Calculated properties

O vacancy in the near-interface region of crystalline monoclinic HfO2(001) on amorphous SiO2, 1.9 Å into the amorphous SiO2 from interface 2, at a site bonded to 2 Si, Fermi level at the VBM of monoclinic HfO2, against O2 molecules by r²SCAN (remark: one site in one model; not checked against measurements) -> formation energy (charge +1) 4.89 eV, formation energy (charge 0) 5.32 eV
the gas-phase ion-pair formation e⁻ + MoCpCl(CO)3 → MoCp(CO)3⁺ + Cl⁻ + e⁻ by r²SCAN-D4//ωB97X-D3(BJ) (remark: not checked against measurements) -> thermochemical threshold energy at 0 K 6.99 eV
alpha-alumina (space group R-3c, No. 167), defect pair of H in an interstitial position and a F substitutional on O, charge -2, C1 symmetry, atom: the defect's H, with 2 Al as neighbours by r²SCAN -> bond angle Al-H-Al 166 degrees
silicon (space group Fd-3m, No. 227), glide on (111) with slip vector 1/2[1-10], in the shuffle set, with 2×10²⁰ free electrons per cm³ by LDA on r²SCAN geometries (remark: not checked against measurements) -> unstable stacking fault energy (also relaxed sideways) 1391 mJ/m²
reaction PtCl2(CO)2(g) + 2 SiH3N(CH3)2(g) → PtSi(s) + 2 CH3NCH2(g) + SiCl2(g) + 2 CO(g) + 4 H2(g) by RPBE//rev-vdW-DF2 (remark: this method missed its lab check, putting depositions too far uphill) -> electronic reaction energy 2.24 eV, reaction free energy with each gas at 1 bar (200 °C) -2.10 eV, reaction free energy with each gas at 1 bar (300 °C) -2.88 eV, reaction free energy with each gas at 1 bar (400 °C) -3.66 eV
intermediate in the aqueous cleavage of the Si-O bond of Si(OSiH3)F2-OSiH3 (a cluster model of SiO2) by water (helped by NH3), 3 further explicit waters, etchant at 1 mol/L, associative path; at this point: adduct by ωB97M-V/SMD//B3LYP-D4 -> Si-O Wiberg bond order (bond to the leaving group) 0.65, intrinsic atomic orbital charge on the central Si 1.94 e, intrinsic atomic orbital charge on the leaving O -1.01 e
pristine RuAl(110), surface Ru atom (bonded to 6 Al and 4 Ru, and to O and C of the adsorbate; 0.1 Å above the adsorbate-free surface's top heavy atom; one of 2 alike) beside reacted Mo(CO)6 (split into C5MoO5 (on Al and Ru) and CO (on Al and Ru)), coverage 1.00 per nm² by r²SCAN ΔSCF on r²SCAN+rVV10 geometries (remark: its lab check passed, but had no case like this; other products may be lower) -> core-level Ru 3d5/2 binding-energy shift (relative to the substrate's own line) 0.23 eV, initial-state part of the Ru 3d5/2 shift (relative to the substrate's own line) 0.31 eV, final-state (screening) part of the Ru 3d5/2 shift (relative to the substrate's own line) -0.08 eV
gas-phase dissociative electron attachment e⁻ + RhCp(CO)(PMe3) → RhCp(CO)⁻ + PMe3 by ωB97M-V//ωB97X-D3(BJ) (remark: not checked against measurements) -> thermochemical threshold energy at 0 K 1.02 eV
amorphous InZnO_x (In/Zn = 5/1), In atom (bonded to 7 O; to 6 O without the defect; 3.19 Å from the defect) at an O vacancy holding one H (charge -1; as H on metal; the missing O was bonded to 3 In; nearest metals In at 1.9 Å, In at 2.0 Å, In at 2.4 Å, In at 2.7 Å and Zn at 4.0 Å) by r²SCAN (remark: not checked against measurements; a learned potential made the glass; the structure isn't a minimum in HSE06; it may ionize in a larger cell; metals trap two of the electrons, and in HSE06 such forms are almost never as stable as charge +1; without the cell's charged background, about 0.2 eV higher per unit of positive charge; with the core hole its sign may differ) -> initial-state In 1s binding-energy shift (relative to its element's mean in the defect-free film) 0.23 eV, initial-state In 1s binding-energy shift (relative to the same atom without the defect) -0.15 eV
a-Al3O3N by HSE06 on r²SCAN+rVV10 cells (remark: a learned potential made the glass) -> computed gap with tail states 4.70 eV
zinc-blende CdS (space group F-43m), Ni on Cd's site by r²SCAN with HSE06 band edges (remark: a further charge may be stable; this method missed its lab check) -> highest stable charge 1 e, lowest stable charge 0.00 e
Si-doped polar orthorhombic ZrO2 (Pca2₁) with Si on 6.25% of cation sites, stress-free, one quasi-random Zr30Si2O64 cell, single domain, axis 1 the long one and 3 along the polarization as counted from fluorite by PBEsol (remark: not checked against measurements) -> piezoelectric constant d33,f of a clamped film (along c) -4.53 pm/V
CaF2 (space group Fm-3m), O on F's site next to a vacancy of F, charge 0, C2v symmetry, local vibrational mode: the 3rd highest of 3 by r²SCAN (remark: may lie within the host's longitudinal optical band) -> harmonic wavenumber 444 cm-1
Ga vacancy near the interface of Al2O3 on GaN(0001), 6.1 Å into the GaN from interface 1, the Ga face, (0001), of GaN against Al2O3, at a site bonded to 4 N by TASK (remark: one site in one model; the defect moves or rebonds away from this site; not converged with the cell's size; a broken-symmetry spin state; the same calculation in HSE06 missed its lab check) -> effective correlation energy U (charge +2) 0.02 eV, effective correlation energy U (charge +1) -0.27 eV
amorphous GaZnO_x (Ga/Zn = 1/5), O atom (bonded to 4 Zn; 3.21 Å from the defect) at an O vacancy holding one H (charge -1; as H on metal; the missing O was bonded to 4 Zn; nearest metals Zn at 1.8 Å, Zn at 1.8 Å, Zn at 2.2 Å, Zn at 2.7 Å and Zn at 3.3 Å) by r²SCAN (remark: such values missed their lab check; a learned potential made the glass; metals trap two of the electrons, and in HSE06 such forms are almost never as stable as charge +1) -> quadrupole coupling C_Q of ¹⁷O -1.99 MHz, field-gradient asymmetry η 0.46
amorphous Si3N4, surface groups: 4.3 NH2/nm² + 4.3 NH/nm², reaction N-H* + Hf(NMe2)4 → N-Hf(NMe2)3* + HNMe2 (Hf(NMe2)4 = tetrakis(dimethylamido)hafnium) at a full inhibitor layer of dichlorodimethylsilane (bound by SiMe2Cl2 + H* → SiC2H6Cl* + HCl; 2.6 per nm²), less one molecule per cell,, 1.16 nm² cell, gas at 10 Pa by transition-state theory on HSE06-D3(BJ)//r²SCAN+rVV10 (remark: not checked against measurements; its edge-sharing tetrahedra may be unusually reactive; one patch of a glass that a learned potential made; the slab has a lower form; with estimated vibrations) -> log10 of the net rate per site in s⁻¹, ignoring competing reactions (150 °C) -7.4, log10 of the net rate per site in s⁻¹, ignoring competing reactions (250 °C) -7.2, log10 of the net rate per site in s⁻¹, ignoring competing reactions (350 °C) -7.0
gaseous Rh(MeCp), name: (methylcyclopentadienyl)rhodium by binary-encounter-Bethe (BEB) theory on Hartree-Fock orbitals with an ωB97M-V threshold (remark: not checked against measurements; Hartree-Fock's electronic state may differ from DFT's) -> total electron-impact ionization cross section at 50 eV 19.2 Å², total electron-impact ionization cross section at 70 eV 20.1 Å², total electron-impact ionization cross section at 100 eV 19.6 Å², total electron-impact ionization cross section at 200 eV 15.6 Å², total electron-impact ionization cross section at 500 eV 9.23 Å², total electron-impact ionization cross section at 1000 eV 5.61 Å²
clean (111) surface of copper, F atom (bonded to 2 Cu of the surface) of intact adsorbed IF5, coverage 1.14 per nm² by r²SCAN+rVV10 (remark: partly dissociated, with a bond stretched by over 18%) -> shortest bond length F-Cu (to the surface) 2.10 Å, longest bond length F-Cu (to the surface) 2.11 Å, height above the adsorbate-free surface's top heavy atom 1.7 Å
a-InGaZnO4, O atom (neighbours Ga at 1.90 Å (which has 4 O), In at 2.13 Å (5 O), In at 2.14 Å (5 O); 2.67 Å from the defect) at an O vacancy (charge 0; the missing O was bonded to 1 In, 1 Ga and 1 Zn; nearest metals In at 1.8 Å, Zn at 1.9 Å, Ga at 2.3 Å, In at 2.9 Å and In at 3.5 Å) by HSE06 on r²SCAN geometries (remark: such values missed their lab check; a learned potential made the glass) -> quadrupole coupling C_Q of ¹⁷O 3.55 MHz, field-gradient asymmetry η 0.62
zinc blende SiGe (space group F-43m, No. 216), B in an interstitial position, an ordered alloy, charge 0, spin 1/2, about Cs symmetry, nucleus: Ge with 4 Si at 2.41 to 2.47 Å, 3.47 Å from the atom with the most spin by DD-PBE0 on HSE06 geometries (remark: this charge is never the stable one) -> net spin on the atom (in its Voronoi cell) 0.026 electrons
gas-phase dissociative ionization e⁻ + InH(OMe) → In(OMe) + H⁺ + 2 e⁻ by CCSD(T)//ωB97X-D3(BJ) (remark: not checked against measurements) -> thermochemical threshold energy at 0 K 14.41 eV
pristine Mo(110) against AlN(0001) whose top-layer Al atoms carry NH2 (75%) or NH3 (25%), initial uptake of MoO2Cl2 after the inhibitor ethanol (100 Pa; a layer with a one-molecule gap in each cell wherever it stays), precursor at 10 Pa by transition-state theory on rev-vdW-DF2//r²SCAN+rVV10 (no better than guessing on published processes) (remark: this method missed its lab check on sticking probabilities; first steps on ideal surfaces, not a film's selectivity; the limits are for a further step that takes 1 s or no time; this approach missed its lab check on selectivity; uptake on AlN is rough; uptake on Mo(110) is rough) -> lower limit of log10 of the uptake rate on Mo(110) over that on AlN (250 °C) 3.9, lower limit of log10 of the uptake rate on Mo(110) over that on AlN (400 °C) 4.4, lower limit of log10 of the uptake rate on Mo(110) over that on AlN (550 °C) 4.6, upper limit of log10 of the uptake rate on Mo(110) over that on AlN (250 °C) 7.1, upper limit of log10 of the uptake rate on Mo(110) over that on AlN (400 °C) 6.8, upper limit of log10 of the uptake rate on Mo(110) over that on AlN (550 °C) 6.6
α-quartz silica (space group P3_221, No. 154), C substitutional on Si, charge -1, spin 1/2, about C1 symmetry, nucleus: Si with 4 O at 1.61 to 1.63 Å, 2.65 Å from the atom with the most spin by HSE06 (remark: this charge is never the stable one) -> net spin on the atom (in its Voronoi cell) 0.004 electrons, net s spin on the atom (in its PAW sphere) 0.002 electrons, net p spin on the atom (in its PAW sphere) 0.003 electrons, net d spin on the atom (in its PAW sphere) 0.001 electrons
one extra Mg atom in porous carbon-doped silicon oxide (SiCOH) with two methyl groups for each three Si, Fermi level at mid-gap by PBEsol on r²SCAN geometries (remark: not checked against measurements; the glass is a bond-switching model) -> most stable charge state 2 e